DFT results

ZrSiO4 (110) deposited on Ti (10-10)
functional: r2SCAN+rVV10
remark: this method missed its lab check
film k-value (static, out-of-plane): 12.5

junction between GaAs and MgS0.875Se0.0625Te0.0625, pseudomorphic on Ge(110)
functional: HSE06 + SOC
band offset VBM(GaAs) − VBM(MgS0.875Se0.0625Te0.0625): 1.836 eV
calculated bandgap of GaAs: 1.306 eV
calculated bandgap of MgS0.875Se0.0625Te0.0625: 3.610 eV

MoxW1−xTe2 (x = 0.5)/PtSe2 van der Waals heterostructure
functional: r2SCAN+rVV10
E_bind: 16.20 meV/Å²
d_interlayer: 3.65 Å
interfacial dipole: -0.197 eV

Be3Sb/a-Al2O3 gate stack
functional: r2SCAN
remark: a learned potential made the glass
vacuum work function of the separated metal slab: 4.110 eV
work of adhesion Wad for rigid separation: 1.806 J/m2

I-42d AgInTe2(110) on P-4m2 HgCdTe2(100) [zincblende (110)], fit 2
functional: r2SCAN+rVV10 with dielectric-dependent hybrid r2SCAN band edges
remark: not checked against measurements
band offset VBM(AgInTe2) − VBM(HgCdTe2): 0.02 eV
band offset CBM(AgInTe2) − CBM(HgCdTe2): 0.45 eV

junction between KNbO3 and YxBi1−xScO3 (x = 0.5), pseudomorphic on KTaO3(001)
functional: a dielectric-dependent hybrid + SOC
band offset VBM(KNbO3) − VBM(Y0.5Bi0.5ScO3): -0.718 eV
calculated bandgap of KNbO3: 2.902 eV
calculated bandgap of Y0.5Bi0.5ScO3: 4.199 eV

CuZn (110) bonded to Ga2O3 (100) (β-gallia structure)
functional: r2SCAN+rVV10 with HSE06 band edges
φBn: 0.55 eV

MoSSe/PdSe2 van der Waals heterostructure
functional: r2SCAN+rVV10
E_bind: 16.06 meV/Å²
d_interlayer: 3.381 Å
interfacial dipole: -0.032 eV